Calculated properties

compound, symmetry, case, functional, remark, ionization potential [eV]
KLiTlSb, R3m, "(11-20) surface, 9.4 Å film", rSCAN, -, 3.55
LiPoO2Br, #11, "(001) surface, 21.5 Å film", DFT-r2SCAN, -, 6.00
HMnCl3, -, freestanding sheet, DFT-HSE06, -, 7.41
PbCdSnS3, #156, "(11-20) surface, 6.0 Å film", sX-LDA, -, 5.16
YAgSSe, #4, "(001) surface, 13.0 Å film", DFT-HSE06, -, 6.59
InTe, -, "V_Te^× defect in a sheet, 36-atom cell", SCAN, -, 5.31
SrAgP, #194, "(11-20) surface, 8.7 Å film", DFT-r2SCAN, -, 3.60
PtSe2, -, freestanding sheet, DFT-PBEsol, -, 5.73
Hg2ZnTe3, #156, "(11-20) surface, 9.0 Å film", DFT-PBEsol, -, 5.01
InSb3S6, #11, "freestanding sheet, 2 layers", MS0, "doubtful: the cells may differ in a second way, such as a distortion that only some of them made, so their differences needn't come from the stated change", 5.48
HfZrSnSe6, -, freestanding sheet, DFT-r2SCAN, -, 6.20
InAl3As3Sb, #156, "(11-20) surface, 8.3 Å film", DFT-r2SCAN, -, 5.36